Q: What does r2SCAN shifted to the HSE06 gap give for SrLa2H8 (Immm)?
A: The calculated offset of the absorption onset above the band gap is 0.80 eV, the direct absorption edge (α = 10 μm⁻¹) is 3.09 eV, the direct optical absorption coefficient α at λ = 589 nm is 0.00 per μm and the photovoltaic efficiency limit of a 0.5 μm film from direct optical transitions is 3.7 %.

Q: What does r2SCAN give for MoBe12 (I4/mmm)?
A: The free-carrier plasma energy without interband screening is 4.14 eV, the minimum unscreened plasma energy over polarizations is 3.66 eV, the lowest volume plasmon energy E_p is 20.41 eV, the negative of the ratio of the real to the imaginary part of the permittivity at 633 nm is 0.27, the absorptance averaged over the solar spectrum in the opaque limit is 44 % and the luminous transmittance T_lum for a 10 nm thin film is 38 %.

Q: What does r2SCAN+U give for MnZrV2O6 (P1)?
A: The effective mass of holes at 22° to the ac-plane normal is 3.7 mₑ, the hole mass along an axis tilted 10° from [10−1] is 7.4 mₑ and the hole mass along an axis tilted 18° from [1−11] is 11 mₑ.

Task: estimate the r2SCAN result for Ta3W2Pd (P4/mmm).
Answer: V_zz(W) 6.16 ×10²¹ V/m², W-site field-gradient asymmetry parameter 0.00, V_zz(Pd) -6.04 ×10²¹ V/m², Pd-site field-gradient asymmetry parameter 0.00, Pd quadrupolar coupling constant C_Q (absolute value) 96.5 MHz and highest Pd NQR frequency 28.9 MHz

Task: estimate the r2SCAN result for cubic perovskite caesium magnesium fluoride.
Answer: E_above_hull 48 meV/atom, energy of cohesion 4.46 eV atom⁻¹ and density 4.82 g/cm³

Q: What does HSE06 give for La2ScSbO7 (Imma)?
A: The calculated minimum direct band gap is 4.64 eV, the calculated E_gap with SO coupling is 4.50 eV and the calculated direct gap E_g,dir with spin-orbit coupling included is 4.63 eV.

Task: estimate the r2SCAN shifted to the HSE06 gap result for NaRaCuF6 (P312).
Answer: ordinary index n_o at 589 nm (E ⊥ c) 1.54 and refractive index at 589 nm for light polarized along c 1.55

Q: What does r2SCAN give for YNbB4 (P6/mmm)?
A: The distance between nearest boron atoms is 1.82 angstrom, the nearest-neighbour bond length d(Nb–B) is 2.46 angstrom and the nearest-neighbour bond length d(Y–B) is 2.69 angstrom.

Task: estimate the r2SCAN result for SrZnAsCl (R-3m).
Answer: r2SCAN band gap before spin-orbit correction 0.92 eV

Q: What does r2SCAN give for ScCu4Zn4 (I4/mmm)?
A: The atomic volume is 13.7 Å³ per atom.

Task: estimate the r2SCAN+rVV10 result for La6Sb2Te3S (C2/m).
Answer: bulk modulus B 61 GPa

Q: What does r2SCAN give for ScTaFe2 (P4/mmm)?
A: The N_3d(E_F) of Sc in states/(eV·Sc atom) is 0.19, the N_5d(E_F) of Ta in states/(eV·Ta atom) is 0.14 and the N_3d(E_F) of Fe in states/(eV·Fe atom) is 0.29.

Task: estimate the r2SCAN result for Mo8Ga40C (R-3).
Answer: N(E_F) 0.37 per eV per atom

Task: estimate the r2SCAN+rVV10 result for RbLi2YBr6 (R3).
Answer: mean Bader charge on rubidium atoms 0.85 e, mean Bader charge on lithium atoms 0.92 e, mean Bader charge on yttrium atoms 2.10 e and mean Bader charge on bromine atoms -0.80 e

Task: estimate the r2SCAN+rVV10 shifted to the HSE06 gap result for NbSe2Br2 (P-1).
Answer: calculated offset of the absorption onset above the band gap 0.17 eV, direct absorption edge (α = 10 μm⁻¹) 3.17 eV, direct optical absorption coefficient α at λ = 589 nm 1.5 per μm and photovoltaic efficiency limit of a 0.5 μm film from direct optical transitions 19.2 %

Q: What does r2SCAN give for Ca2IrO4 (P-62m)?
A: The maximum ρλ over the transport axes is 632 ×10⁻¹⁶ Ω m² and the spin polarisation of the current is -79 %.